DFT results

* corundum aluminum(III) oxide, diffusion of interstitial Pt, net charge 0: CCSD(T) embedded in RPA+ (remark: r2SCAN's barrier changed by +0.32 eV from the smaller supercell to the larger, so it may not be converged in the cell's size; r2SCAN's value in the smaller cell, where this and the later corrections are taken, differs from the larger cell's by 0.31 eV; this method missed its lab check) migration energy barrier for 3D percolation 1.23 eV
* HfO2, Nb migration by the vacancy mechanism, polar orthorhombic, on Hf's site, paired with a vacancy of Hf, charge -3: HSE (remark: The r2SCAN search in the smaller supercell gave a path whose top lies 0.3 eV above this path's highest saddle in that same cell; this method missed its lab check) [0 0 1] migration barrier 2.64 eV